Simulation summary

r2SCAN+rVV10 gives an F atom (bonded to Si of the surface; one of 2 alike) of reacted ClF3 (split into ClF (with no bond to the surface) and 2 × F (on Si)) on Si-face 4H-SiC(0001) with 1 ML of H in on-top sites (at a coverage of 1.02/nm²) (remark: other products may be lower) a bond length F-Si (to the surface) of 1.60 Å and a height above the adsorbate-free surface's top heavy atom of 1.6 Å.
r2SCAN+rVV10 predicts that an F atom (bonded to Si; one of 2 alike) of intact adsorbed SiF4 on clean anatase TiO2(101) (at a coverage of 0.86/nm²) (remark: at best metastable, as a reacted form is lower) has a bond length F-Si of 1.57 Å and a height above the adsorbate-free surface's top heavy atom of 2.3 Å.
RPBE at r2SCAN's lattice gives the (Si_{Ge}–F_{O}) defect complex in alpha-quartz GeO2 (defect charge +1, C1 point symmetry) a bond length F-Si (at the defect) of 1.604 Å.